First-principles data

| crystal | symmetry | system | functional | electron affinity (EA) [eV] |
|---|---|---|---|---|
| CsSbF<sub>4</sub>(100) slab | C2, no. 5 | 3.8 Å thick film | r2SCAN+D3(BJ)-ATM | 2.33 |
| K<sub>2</sub>Pt(110) slab | Fm-3m, no. 225 | 10.6 Å thick film | r2SCAN meta-GGA | 1.74 |
| Pb3SSeTe | C2/m | (100) surface, 6.5 Å film | MS-B86bl | 4.14 |
| Mg<sub>2</sub>Cd<sub>3</sub>Te<sub>5</sub>(11-20) slab | R3m, no. 160 | 4.6 Å thick film | DFT (PBEsol) | 3.31 |
| In<sub>2</sub>ZrI<sub>6</sub> | R-3, no. 148 | two-dimensional (2D) nanosheet, 3-layer | HSE06 hybrid DFT | 3.97 |
| FrK<sub>2</sub>As(110) slab | Fm-3m, no. 225 | 8.8 Å thick film | r2SCAN+D4 | 2.31 |
| TiSn<sub>4</sub>S<sub>5</sub>Se<sub>5</sub> | - | two-dimensional (2D) nanosheet | HSE03 | 5.55 |
| SrY2F8 | C2 | (001) surface, 10.3 Å film | HSE06 hybrid DFT | 1.12 |